Simulation summary

PET-OMat-S+D3(BJ) (machine-learned potential) run on 4H-ZnS (space group P63mc), started as P63mc (form 2) finished: relative energy E_rel vs. the P63mc (form 1) polymorph = 0.38 meV/atom